formula	space group	theory	result	lab value
monoclinic Ag2ZnSnS3	Cm, monoclinic	r²SCAN+rVV10	density 5.61 g cm⁻³; E_hull (compound itself excluded from the hull) 68 meV per atom; E_coh 3.39 eV/atom	-
OsSe6	P-3m1	r²SCAN+rVV10	density 5.78 g cm⁻³; E_hull (compound itself excluded from the hull) 283 meV per atom; E_coh 3.38 eV/atom; density of states at the Fermi level 0.53 per eV per atom	-
tetragonal manganese disilicide	I4/mmm, tetragonal	r²SCAN	density 5.29 g cm⁻³; E_coh 4.39 eV/atom; density of states at the Fermi level 0.174 per eV per atom	MnSi2 (phase not stated): density = 5.24 g/cm³ (286 K)
PbHfSe3	Pnma	r²SCAN+rVV10	density 7.74 g cm⁻³; E_hull (compound itself excluded from the hull) 12 meV per atom; E_coh 4.76 eV/atom	-
cubic Rh3F4	Pm-3n, cubic	r²SCAN	density 6.54 g cm⁻³; E_hull (compound itself excluded from the hull) 430 meV per atom; E_coh 3.78 eV/atom; density of states at the Fermi level 0.27 per eV per atom	-
orthorhombic Mn2AlGe2	Cmmm, orthorhombic	r²SCAN	density 5.55 g cm⁻³; E_hull (compound itself excluded from the hull) 67 meV per atom; E_coh 3.69 eV/atom; density of states at the Fermi level 0.28 per eV per atom	-
tetragonal PtAlNbO6	P-42_1m, tetragonal	r²SCAN	density 7.21 g cm⁻³; E_hull (compound itself excluded from the hull) 34 meV per atom; E_coh 5.87 eV/atom	-
W2Si	Fddd	r²SCAN	density 15.21 g cm⁻³; E_coh 7.03 eV/atom; density of states at the Fermi level 0.392 per eV per atom	-
CoGaGe2	P-3m1	r²SCAN	density 6.80 g cm⁻³; E_hull (compound itself excluded from the hull) 18 meV per atom; E_coh 3.92 eV/atom; density of states at the Fermi level 0.38 per eV per atom	-
MgO	I4/m	r²SCAN+rVV10	density 2.50 g cm⁻³; E_coh 5.17 eV/atom	MgO (Fm-3m): density = 3.58 g/cm³ (Irtran 5), cohesive energy = 1000 kJ/mol (enthalpy of atomization)
cubic SrCaRuH6	F-43m, cubic	r²SCAN	density 3.85 g cm⁻³; E_hull (compound itself excluded from the hull) 12 meV per atom; E_coh 3.38 eV/atom	-
monoclinic Hf5TiN5	C2/m, monoclinic	r²SCAN	density 12.45 g cm⁻³; E_hull (compound itself excluded from the hull) 71 meV per atom; E_coh 7.22 eV/atom; density of states at the Fermi level 0.34 per eV per atom	-